Formula	Case	Theory	Remark	Transition level above valence band of bixbyite In2O3 (+2/+1) [eV]	Transition level above valence band of bixbyite In2O3 (+1/0) [eV]
complex of one oxygen vacancy and one added nitrogen atom near the boundary between an amorphous Al<sub>2</sub>O<sub>3</sub> film and bixbyite-phase In<sub>2</sub>O<sub>3</sub>(001)	depth in a-Al<sub>2</sub>O<sub>3</sub> = 1.2 Å, relative to interface 1	r2SCAN	one site in one model; a metastable level in HSE06; the same calculation in HSE06 missed its lab check	1.28	1.07